First-principles data

PBE gives Ti3TaNb2C6 (space group P2/m) (remark: doubtful: it includes the strain energy of another functional's geometry) an energy of mixing from TiTaC2 and TiNbC2 in the P2/m structure of 0.851 meV/atom.